According to r2SCAN on HSE06 geometries, Cu<sub>Al</sub> in α-Al<sub>2</sub>O<sub>3</sub> (No. 167) (charge 0, spin 1, about C3 symmetry) has a total spin population on the Al atoms of 0.00 electrons, a total spin population on the Cu atoms of 1.02 electrons and a total spin population on the O atoms of 0.98 electrons.